{"formula": "Al3MoRu2", "sg": "P4/mmm", "case": "on the lattice of Ti3MoRu2", "xc": "PBEsol", "stiffness matrix element C33 [GPa]": 239.6, "stiffness matrix element C44 [GPa]": 110.3, "Poisson's ratio ν_H in the Hill approximation": 0.286, "v_L (polycrystal) [km s⁻¹]": 6.104, "v_t (polycrystal) [km s⁻¹]": 3.342, "Debye temperature (elastic) [K]": 455.0}